## Sc6MnGa5 in Immm, (001) surface, 20.8 Å film
r2SCAN meta-GGA results
mean nearest-neighbour distance: 2.815 angstrom
distance between the top and bottom atomic planes of the slab: 18.68 angstrom
minimum interatomic distance: 2.785 angstrom

## alpha-ferric oxide(11-20), 9.4 Å thick layer
DFT (PBEsol) results
DOS within ~0.2 eV of EF: 0.696 states/eV per atom
DOS spin polarization near EF: -72.64 %
max. atomic spin moment ms: 2.343 μB

## InGa7N7As in No. 6, neutral nitrogen monovacancy (site 5 of 7), 32-atom simulation cell
DFT (PBEsol) results
DOS within ~0.4 eV of EF: 0.122 states/eV per atom

## HfAgZn in P-62m, (10-10) surface, 20.1 Å film
BEEF-vdW results
DOS within ~0.2 eV of EF: 0.690 states/eV per atom

## K2MnH6 in No. 225
DFT-LDA results
K0: 20 GPa

## La3Cu2Sn2 in No. 71
r2SCAN+D3(BJ)-ATM results
magnetization M: 0.12 μB per atom

## La2AgBi in No. 123, neutral lanthanum self-interstitial, 32-atom simulation cell
r2SCAN meta-GGA results
largest displacement of a host atom: 1.500 angstrom

## La3FeGa3Ge2(10-10) in No. 189, 18.5 Å thick layer
HSE03 results
work function: 2.89 eV

## TiNbCSn in P-6m2
TPSS results
DOS within ~0.4 eV of EF: 0.535 states/eV per atom

## Ba3Rh7B2 in No. 12, neutral boron monovacancy, 36-atom simulation cell
HSE06 hybrid DFT results
DOS within ~0.4 eV of EF: 0.489 states/eV per atom

## Cd3ZnS3Te(010) in No. 8, 8.3 Å thick layer
HSE06 hybrid DFT results
ionization potential (IP): 6.37 eV

## Hf4AlC2Sb in No. 187, substitutional tin on the antimony site, 1 in every 4 substituted
DFT (PBEsol) results
DOS within ~0.4 eV of EF: 0.356 states/eV per atom